| Compound | Space group | Case | Method | Computed energy gap [eV] |
|---|---|---|---|---|
| C16H10ZnN4O2 | P-1, #2 | +2.4% uniaxial strain along [100] | r2SCAN+D3(BJ) | 2.68 |
| W3Zr3C5 | Cm, #8 | -1% biaxial strain in the (001) plane | DFT (r2SCAN) | 0.00 |